DFT results

Calculations on the Cu_i-Ca_Al associate in sapphire (Al2O3) (charge 0, atom: Cu with 6 O at 2.01 to 2.13 Å and 2 Al at 2.17 to 2.29 Å, part of the defect) with HSE06 ΔSCF on r2SCAN geometries (remark: such values missed their lab check, which had only other elements) yield a core-level Cu 2p binding-energy shift (relative to Cu on Al's site at charge -2) of 2.49 eV.
Calculations on the S_As-Cu_Ga associate in cubic GaAs (charge -1, atom: Cu with 1 S at 2.35 Å and 3 As at 2.37 Å, part of the defect) with PBEsol ΔSCF on r2SCAN geometries (remark: such values missed their lab check, which had only other elements; one k-point can split like atoms by about 0.3 eV) yield a core-level Cu 2p binding-energy shift (relative to Cu on Ga's site at charge -2) of 0.24 eV.